Computed values

compound & system & functional & remark & result \\
\hline
hydrogenated amorphous silicon carbonitride (SiCN:H) with 21% H (modelled as Si46N32C26H28) & one NH3 molecule & transition-state theory on rev-vdW-DF2 on r²SCAN+rVV10 geometries & not checked against measurements; the glass is a bond-switching model; for the intact gas, which may also react with the glass; uncertain by an order of magnitude or more; a real film may be far more permeable; in some cells one of the path's saddles is unconfirmed, so the barrier may be too low, or a lower path may be missing, or counted from a lower form of the glass & log10 of the permeability in mol/(m s Pa) (dilute gas, 200 °C, median over 5 cells) -38.8; log10 of the permeability in mol/(m s Pa) (dilute gas, 400 °C, median over 5 cells) -32.0 \\
amorphous Si4O5N2 & one Ne atom, at one cell's bottleneck, in a ring of 7 Si, 3 N and 4 O atoms, centred 2.17 Å from the nearest atom of the undisturbed glass, closest contact Ne to O 2.34 Å & transition-state theory on r²SCAN+rVV10 & not checked against measurements; a learned potential made the glass; the top is approximate, as no saddle converged; uncertain by an order of magnitude or more; a real film may be far more permeable & log10 of the permeability in mol/(m s Pa) (that cell's, dilute gas, 25 °C) -26.9; log10 of the permeability in mol/(m s Pa) (that cell's, dilute gas, 200 °C) -22.1; log10 of the permeability in mol/(m s Pa) (that cell's, dilute gas, 400 °C) -19.7; log10 of the permeability in mol/(m s Pa) (that cell's, dilute gas, 900 °C) -17.2 \\
densified amorphous SiO$_{2}$ network & one Cl2 molecule, bottleneck geometry for a single cell: centre to nearest atom of the empty glass 2.14 Å, ring composition 10 Si and 10 O, shortest guest–glass separation Cl···O 2.39 Å & transition-state theory on r²SCAN+rVV10 & not checked against measurements; the glass is a bond-switching model; for the intact gas, which may also react with the glass; uncertain by an order of magnitude or more; a real film may be far more permeable & log10 of the permeability in mol/(m s Pa) (that cell's, dilute gas, 25 °C) -64.7; log10 of the permeability in mol/(m s Pa) (that cell's, dilute gas, 200 °C) -46.9; log10 of the permeability in mol/(m s Pa) (that cell's, dilute gas, 400 °C) -37.9; log10 of the permeability in mol/(m s Pa) (that cell's, dilute gas, 900 °C) -28.6 \\
hydrogenated amorphous silicon carbon nitride (SiCN:H) with 39 at.% H (model composition Si$_{36}$N$_{22}$C$_{28}$H$_{54}$) & one NH3 molecule, bottleneck of one cell, d(center–nearest atom) = 1.84 Å in the unperturbed host, guest–host d$_{min}$ = 1.97 Å for H···H & transition-state theory on r²SCAN+rVV10 & not checked against measurements; the glass is a bond-switching model; may hold only below about 10^4 Pa; uncertain by an order of magnitude or more; a real film may be far more permeable & log10 of the permeability in mol/(m s Pa) (that cell's, dilute gas, 25 °C) -15.1 \\
amorphous SiO$_{2}$ with one OH group per six Si atoms (Si$_{36}$O$_{75}$H$_{6}$ model) & one Ne atom, bottleneck geometry for a single cell: centre to nearest atom of the empty glass 2.1 Å, ring composition 7 Si and 7 O, shortest guest–glass separation Ne···O 2.34 Å & transition-state theory on r²SCAN+rVV10 & not checked against measurements; the glass is a bond-switching model; uncertain by an order of magnitude or more; a real film may be far more permeable & log10 of the permeability in mol/(m s Pa) (that cell's, dilute gas, 25 °C) -21.0; log10 of the permeability in mol/(m s Pa) (that cell's, dilute gas, 200 °C) -18.2; log10 of the permeability in mol/(m s Pa) (that cell's, dilute gas, 400 °C) -16.8 \\
non-crystalline SiBCN with 8 atom % H (represented by Si$_{28}$B$_{24}$N$_{54}$C$_{8}$H$_{10}$) & one Kr atom & transition-state theory on r²SCAN+rVV10 & not checked against measurements; the glass is a bond-switching model; may hold only below about 10^5 Pa; uncertain by an order of magnitude or more; a real film may be far more permeable & log10 of the permeability in mol/(m s Pa) (dilute gas, 25 °C, median over 5 cells) -52.0 \\
porous OSG (SiCOH) network of composition Si$_{27}$C$_{18}$O$_{45}$H$_{54}$ with three Si atoms for every two methyl groups & one NH3 molecule, bottleneck of one cell, d(center–nearest atom) = 1.75 Å in the unperturbed host, guest–host d$_{min}$ = 2.25 Å for H···H & transition-state theory on r²SCAN+rVV10 & not checked against measurements; the glass is a bond-switching model; one of the path's saddles is unconfirmed, so the barrier may be too low; uncertain by an order of magnitude or more; a real film may be far more permeable & log10 of the permeability in mol/(m s Pa) (that cell's, dilute gas, 25 °C) -11.8; log10 of the permeability in mol/(m s Pa) (that cell's, dilute gas, 200 °C) -12.3; log10 of the permeability in mol/(m s Pa) (that cell's, dilute gas, 400 °C) -12.5 \\
Si$_{3}$N$_{4}$ glass & one Ne atom, bottleneck of one cell, ring atoms: 5 Si and 5 N, center to nearest atom of unperturbed glass: 1.28 Å, shortest contact: 2.08 Å for Ne–Si & transition-state theory on r²SCAN+rVV10 & not checked against measurements; a learned potential made the glass; bonds of the glass change; uncertain by an order of magnitude or more; a real film may be far more permeable & log10 of the permeability in mol/(m s Pa) (that cell's, dilute gas, 25 °C) -90.3; log10 of the permeability in mol/(m s Pa) (that cell's, dilute gas, 200 °C) -62.2; log10 of the permeability in mol/(m s Pa) (that cell's, dilute gas, 400 °C) -47.9; log10 of the permeability in mol/(m s Pa) (that cell's, dilute gas, 900 °C) -33.5 \\
a-SiOC (9 at.% C, H-free, Si$_{42}$C$_{10}$O$_{64}$ supercell) & one Kr atom, bottleneck geometry for a single cell: centre to nearest atom of the empty glass 2.46 Å, ring composition 9 Si and 9 O, shortest guest–glass separation Kr···O 2.66 Å & transition-state theory on r²SCAN+rVV10 & not checked against measurements; the glass is a bond-switching model; uncertain by an order of magnitude or more; a real film may be far more permeable & log10 of the permeability in mol/(m s Pa) (that cell's, dilute gas, 200 °C) -23.7; log10 of the permeability in mol/(m s Pa) (that cell's, dilute gas, 400 °C) -20.9; log10 of the permeability in mol/(m s Pa) (that cell's, dilute gas, 900 °C) -18.0 \\
HfSiO$_{4}$ glass & one N2 molecule & transition-state theory on PBE0-D3(BJ) on r²SCAN+rVV10 geometries & not checked against measurements; a learned potential made the glass; uncertain by an order of magnitude or more; a real film may be far more permeable; in some cells what the saddle joins is unconfirmed, or the top is approximate, as no saddle converged & log10 of the permeability in mol/(m s Pa) (dilute gas, 25 °C, median over 5 cells) -46.8; log10 of the permeability in mol/(m s Pa) (dilute gas, 200 °C, median over 5 cells) -35.2; log10 of the permeability in mol/(m s Pa) (dilute gas, 400 °C, median over 5 cells) -29.2; log10 of the permeability in mol/(m s Pa) (dilute gas, 900 °C, median over 5 cells) -23.1 \\
a-SiC:H (42 at.% H, Si$_{40}$C$_{44}$H$_{60}$) & one H2O molecule, bottleneck of one cell, d(center–nearest atom) = 1.56 Å in the unperturbed host, guest–host d$_{min}$ = 1.37 Å for H···H & transition-state theory on r²SCAN+rVV10 & not checked against measurements; the glass is a bond-switching model; may hold only below about 10^5 Pa; uncertain by an order of magnitude or more; a real film may be far more permeable & log10 of the permeability in mol/(m s Pa) (that cell's, dilute gas, 25 °C) -37.4 \\
amorphous organosilicate dielectric (SiCOH) containing one -CH3 group per silicon atom (simulated as Si$_{22}$C$_{22}$O$_{33}$H$_{66}$) & one HCl molecule, at the bottleneck of one simulation cell, centered 1.94 Å from the nearest atom of the unperturbed glass, shortest guest–host contact H···O 1.60 Å & transition-state theory on r²SCAN+rVV10 & not checked against measurements; the glass is a bond-switching model; a lower path may be missing; uncertain by an order of magnitude or more; a real film may be far more permeable & log10 of the permeability in mol/(m s Pa) (that cell's, dilute gas, 200 °C) -19.2; log10 of the permeability in mol/(m s Pa) (that cell's, dilute gas, 400 °C) -18.0 \\